First-principles data

Calculations on NbHf4S8Te2 (P3m1, no. 156) (+1% axial strain in the [11-20] direction) with r2SCAN+rVV10 yield a mean transverse strain of -0.193 %.

Calculations on Al2SSe2 (I41md, no. 109) (-3.6% axial strain in the [110] direction) with HSE yield a mean transverse strain of 1.494 %.

With r²SCAN, we obtain for BiHfCa2O6 (R3, no. 146) (+1% axial strain in the [1-100] direction) a mean transverse strain of -0.347 %.

With r²SCAN, we obtain for AlCu3Ag4 (I4/mmm, no. 139) (+2.4% axial strain in the [001] direction) a mean transverse strain of -0.963 %.

Calculations on Sn3CGe2 (P-4m2, no. 115) (+1.5% axial strain in the [001] direction) with r²SCAN yield a mean transverse strain of -0.449 %.

With r²SCAN, we obtain for Ni2B (I4/mcm) (+1% uniaxial strain along [001]) a mean transverse strain of -0.270 %.

Calculations on ordered Ga0.75Al0.25N (P3m1, no. 156) (-0.8% axial strain in the [0001] direction) with r²SCAN yield a mean transverse strain of 0.159 %.

With r²SCAN, we obtain for CdPb4S4Se (R3m) (+1.5% uniaxial strain along [11-20]) a mean transverse strain of -0.499 %.

With r²SCAN, we obtain for Ga2NiHf6 (P-62m, no. 189) (-0.5% axial strain in the [0001] direction) a mean transverse strain of 0.119 %.

Calculations on Al4Ga4Te3SeS4 (P3m1, no. 156) (-4.5% axial strain in the [11-20] direction) with HSE06+D3 yield a mean transverse strain of 0.968 %.

Calculations on ZnCd2S2Te (P3m1, no. 156) (+1.5% axial strain in the [1-100] direction) with r²SCAN yield a mean transverse strain of -0.488 %.

Calculations on Rh2NpGe2 (I4/mmm, no. 139) (+3% axial strain in the [001] direction) with GGA-PBEsol yield a mean transverse strain of -0.845 %.